## Tl3AsSe3 (space group R3m)
revPBE+D3 results
lattice constant a: 9.807 Å
lattice constant c: 7.112 Å
observed: a = 9.8, c = 7.08 Å